DFT results

With r2SCAN+rVV10, we obtain for RbCa2As5 (Cmc2_1) an atomic volume of 26 Å³ per atom. Calculations on the (001) surface of VSiAs (P4/nmm) with RPBE yield a H adsorption energy (RPBE) of 0.13 eV.